| crystal | space group | method | G_Hill [GPa] | isotropic Young's modulus in the Voigt–Reuss–Hill (VRH) scheme [GPa] | elastic stiffness constant C11 [GPa] | elastic stiffness constant C12 [GPa] | elastic stiffness constant C13 [GPa] | elastic stiffness constant C33 [GPa] |
|---|---|---|---|---|---|---|---|---|
| rhombohedral In₂TeSe | R-3m | PET-MAD-S 1.6 (machine-learned potential) | 18.10 | 47.94 | 68.98 | 33.35 | 34.71 | 66.64 |